HSE06 run on Sr2FeNiO6 in Fm-3m, neutral O vacancy, 40-atom cell, from the pure elements (remark: doubtful: it includes the strain energy of another functional's geometry) finished: formation energy E_f = -0.85 eV
PET-OMat-S (machine-learned potential) run on tetragonal Pt9InSn2 in P4/mmm, no. 123, neutral antisite Pt on the Sn sublattice, 24-atom cell, from the pure elements finished: formation energy E_f = 1.82 eV
PBEsol run on tetragonal Sr2Rh4NiSb3 in P-4m2, no. 115, neutral Sr vacancy, 30-atom cell, from the pure elements finished: formation energy E_f = 3.46 eV
PBEsol run on tetragonal Ca8Y in I4/mmm, no. 139, neutral O in an interstitial position, 27-atom cell, Ca-rich finished: formation energy E_f = -5.52 eV
PET-OMat-S (machine-learned potential) run on tetragonal CrCoAl5 in P4/mmm, no. 123, neutral Cr vacancy, 28-atom cell, from the pure elements finished: formation energy E_f = 0.15 eV
PBEsol run on rhombohedral LiScC2O6 in R-3, no. 148, neutral C vacancy, 30-atom cell, from the pure elements finished: formation energy E_f = 7.42 eV
r²SCAN run on monoclinic Cu2Bi5O12 in C2/m, no. 12, neutral O vacancy (next to 1 Bi and 2 Cu), 38-atom cell, from the pure elements finished: formation energy E_f = 0.10 eV
HSE06 run on La2Rh4ZnGa3 in P-4m2, neutral Rh vacancy (site 2 of 3), 30-atom cell, from the pure elements (remark: doubtful: it includes the strain energy of another functional's geometry) finished: formation energy E_f = 2.28 eV
LDA run on monoclinic Na5InS4 in P21/m, no. 11, neutral S vacancy (site 2 of 3), 40-atom cell, from the pure elements (remark: doubtful: it includes the strain energy of another functional's geometry) finished: formation energy E_f = 2.80 eV
r²SCAN run on rhombohedral Ca5Y3S8 in R-3m, no. 166, neutral Ca vacancy (site 2 of 3), 32-atom cell, from the pure elements (remark: doubtful) finished: formation energy E_f = 2.01 eV
PET-MAD-S 1.6 (machine-learned potential) run on tetragonal SrRh2Zn2 in I4/mmm, no. 139, neutral antisite Zn on the Rh sublattice (6-fold site), 30-atom cell, from the pure elements finished: formation energy E_f = -0.07 eV
AM05 run on trigonal MgZn2S2Se in P3m1, no. 156, neutral Zn vacancy (site 2 of 4), 48-atom cell, from the pure elements (remark: doubtful: it includes the strain energy of another functional's geometry) finished: formation energy E_f = 3.89 eV
PBEsol run on Zr2PtNi3Si4 in P-4m2, neutral Zr vacancy, 40-atom cell, from the pure elements finished: formation energy E_f = 4.05 eV
MACE-MPA-0 (machine-learned potential) run on orthorhombic V2FeGa in Ama2, no. 40, neutral antisite vanadium on the Fe sublattice, 32-atom cell, from the pure elements finished: formation energy E_f = -0.05 eV
PBEsol run on monoclinic Lu2GeSiO7 in Cm, no. 8, neutral Lu vacancy, 33-atom cell, from the pure elements finished: formation energy E_f = 14.53 eV
PBEsol run on TiZn6 in R-3m, neutral Zn vacancy (next to 1 Ti and 10 Zn), 28-atom cell, Zn-rich finished: formation energy E_f = 1.09 eV